According to optB86b-vdW on r²SCAN geometries, Si diffusion via vacancies in orthorhombic NiSi in Pnma (self-diffusion, cell setting with b < a < c, chemical potentials bounded by the elemental phases or spontaneous vacancy formation, competing compounds not considered) (remark: the same calculation in r2SCAN missed its lab check; diffusion in real samples may be far faster) has a Ni-rich activation energy for diffusion via equilibrium vacancies of 2.15 eV and a Si-rich activation energy for diffusion via equilibrium vacancies of 3.13 eV.

At the RPBE on r²SCAN geometries level, Co diffusion via vacancies in cubic RuAl in Pm-3m (Ru sublattice, paired with V_Ru, rich limits at the elemental references or the onset of spontaneous vacancy formation, other compounds not considered) (remark: the same calculation in r2SCAN missed its lab check; an upper bound; diffusion in real samples may be far faster) shows a Ru-rich activation energy for diffusion via equilibrium vacancies of 3.67 eV and an Al-rich activation energy for diffusion via equilibrium vacancies of 2.41 eV.

According to DFT (r2SCAN), Ti diffusion via vacancies in hexagonal Ru in P6_3/mmc (on the Ru sublattice, in a pair with one Ru vacancy) (remark: this method missed its lab check on differences between solutes) has an intrinsic diffusion activation energy (equilibrium vacancies) of 5.01 eV and an E_a for diffusion at constant c_v of 2.19 eV.

According to PBEsol on r²SCAN geometries, W migration by the vacancy mechanism in TiSi2 in Fddd (on Ti's site, paired with a vacancy of Ti, axes a < b < c, rich limits set by the pure elements or spontaneous vacancies, ignoring other compounds) (remark: the same calculation in r2SCAN missed its lab check; diffusion in real samples may be far faster) has a Ti-rich activation energy for diffusion via equilibrium vacancies of 9.58 eV and a Si-rich activation energy for diffusion via equilibrium vacancies of 7.57 eV.